Formula & Case & Theory & Remark & log10 of the net rate per site in s⁻¹ at 150 °C, ignoring competing reactions & log10 of the net rate per site in s⁻¹ at 250 °C, ignoring competing reactions & log10 of the net rate per site in s⁻¹ at 350 °C, ignoring competing reactions \\
\hline
a-HfO2 (6.7 OH/nm²) & reaction O-[C3H9Si]* + Hf(OtBu)4 → O-Hf(OtBu)3* + [C3H9Si]OtBu (Hf(OtBu)4 = tetrakis(tert-butoxo)hafnium) at a full inhibitor layer of (dimethylamino)trimethylsilane (bound by SiMe3(NMe2) + H* → SiC3H9* + C2H7N; 2.5 per nm²), 10 Pa gas pressure, 1.19 nm² cell & transition-state theory on optB88-vdW//r²SCAN+rVV10 & not checked against measurements; crowded by its periodic images; one patch of a glass that a learned potential made; with estimated vibrations & -14.9 & -13.3 & -12.2 \\
Al2O3 (amorphous, bare surface) & reaction Ru(EtCp)2 → Ru(EtCp)* + EtCp* (Ru(EtCp)2 = bis(ethylcyclopentadienyl)ruthenium) at a full inhibitor layer of aniline (bound by aniline → C6H6N* + H*; 2.7 per nm²), less one molecule per cell,, 10 Pa gas pressure, 1.11 nm² cell & transition-state theory on ωB97M-V//r²SCAN+rVV10 & not checked against measurements; an unconfirmed saddle; crowded by its periodic images; one patch of a glass that a learned potential made; the product can fall back, so it assumes a further step that takes 1 s; with estimated vibrations & -45.1 & -36.9 & -33.1 \\
bare Cu(111) slab & reaction HfCl4 → HfCl3* + Cl* at a full inhibitor layer of 1,3-diisopropylimidazol-2-ylidene (bound by IiPr → IiPr*; 1.3 per nm²), 10 Pa gas pressure, 1.48 nm² cell & transition-state theory on r²SCAN+rVV10 & not checked against measurements; from a constrained structure, not a true saddle; the product can fall back, so it assumes a further step that takes 1 s; the top may be a constrained point on the way into the layer; with estimated vibrations & 0.4 & -2.0 & -3.6 \\
dehydrated amorphous SiO2 with 1.4 free OH groups per nm² and strained, exposed Si atoms & reaction O-[C3H9Si]* + HfCl4 → O-HfCl3* + [C3H9Si]Cl at a full inhibitor layer of (dimethylamino)trimethylsilane (bound by SiMe3(NMe2) → SiC3H9* + C2H6N*; 0.7 per nm²), 10 Pa gas pressure, 1.45 nm² cell & transition-state theory on rev-vdW-DF2//r²SCAN+rVV10 & not checked against measurements; one patch of a glass that a learned potential made; the slab has a lower form; with estimated vibrations & -17.9 & -14.7 & -12.5 \\